DFT results

compound; space group; case; theory; result
HZO; Pc; neutral interstitial Hf (Hf_i), supercell size: 24 atoms, reference: pure elements; SevenNet-l3i5 (machine-learned potential); formation energy 4.52 eV
cobalt monoboride; Pnma; Fe incorporated on the Co sublattice (Fe_Co), sublattice concentration 1/16; DFT-PBEsol; substitution energy 0.20 eV
Mg4O8SiSn; F-43m; neutral Sn on the Mg site (Sn_Mg), 28-atom supercell; B3LYP; calculated gap between filled and empty levels 2.248 eV
FeNiB2; Amm2; (010) surface, 5.6 Å film; BLYP; work function 4.15 eV